Formula & Space group & System & Method & Surface formation energy [J m-2] \\
\hline
monoclinic PmTl$_{3}$S$_{3}$ (102) & P2$_{1}$/m, #11 & - & r2SCAN+rVV10 & 0.2 \\
Ti2Si & I4/mcm & (110) surface & r²SCAN & 2.7 \\
K2GeSe3 & P-1 & (210) surface & r²SCAN & 0.2 \\
tetragonal CoCs$_{2}$F$_{5}$ (111) & P4/mmm, #123 & - & r²SCAN & 0.3 \\
tetragonal Al$_{2}$Nb$_{3}$ (001) & I4/mmm, #139 & - & r²SCAN & 2.1 \\
hexagonal Pd$_{4}$SrSi (10-10) & P6/mmm, #191 & - & r²SCAN & 1.3 \\
tetragonal ZrS (zirconium monosulfide) & P4/nmm, #129 & (001) surface plane & r²SCAN & 0.3 \\
ThCr2Si2-type Co$_{2}$ScSi$_{2}$ (105) & - & spin polarisation off & r²SCAN & 2.1 \\